First-principles data

1. cubic BeCd3Se4 (space group P-43m), Tl replacing Cd, 1 in 12: WC (remark: doubtful: the moment doesn't fit the electron count, so bands are partly filled on this k-mesh) net spin moment of the cell 0.840 μB, largest spin moment on one atom 0.115 μB
2. tetragonal MnPtNi2N (space group P4/mmm), vanadium replacing Mn, 1 in 8: HISS net spin moment of the cell 5.776 μB, largest spin moment on one atom 3.765 μB
3. Cu3PS4 (space group Pmn21), Mn substituting for Cu (site 1 of 2), 1 in 12: DFT (PBEsol) net spin moment of the cell 4 μB, largest spin moment on one atom 3.345 μB
4. orthorhombic Mo2RhCo5 (space group Amm2), Nb replacing Mo (site 1 of 2), 1 in 8: DFT (PBEsol) net spin moment of the cell 6.162 μB, largest spin moment on one atom 0.514 μB
5. trigonal LaNiO6At (space group P312), neutral La self-interstitial, 27-atom cell: DFT (PBEsol) net spin moment of the cell 3 μB, largest spin moment on one atom 0.703 μB
6. chalcopyrite CuAlSe2, Pd replacing Cu, 1 in 16: r2SCAN meta-GGA net spin moment of the cell 1 μB, largest spin moment on one atom 0.473 μB
7. monoclinic HfSnPt2Se8 (space group P2/m), vanadium replacing Hf, 1 in 4: rVV10 (remark: doubtful: the moment doesn't fit the electron count, so bands are partly filled on this k-mesh) net spin moment of the cell 1.464 μB, largest spin moment on one atom 1.556 μB
8. rhombohedral Al7P2AsSb4 (space group R3m), Ge replacing Sb (site 1 of 4), 1 in 16: HSE06 hybrid DFT (remark: doubtful) net spin moment of the cell 0.000 μB, largest spin moment on one atom 0.000 μB
9. RbVSe2 (space group Fddd), neutral Rb vacancy, 32-atom cell: HSEsol (remark: doubtful: the run may have ended in a false, metastable or unconverged electronic or spin state) net spin moment of the cell 7 μB, largest spin moment on one atom 1.884 μB
10. tetragonal Sr2H2BrI (space group P4mm), Te replacing I, 1 in 8: MGGAC net spin moment of the cell 0.997 μB
11. trigonal TiCo6Si6 (space group P-31m), Sb replacing Si (site 1 of 3), 1 in 18: DFT (PBEsol) (remark: doubtful) net spin moment of the cell 0.486 μB
12. ilmenite NiTiO3 (space group R-3), Al replacing Ti, 1 in 8: r²SCAN+rVV10 (remark: not the ground state) net spin moment of the cell 15 μB, largest spin moment on one atom 1.630 μB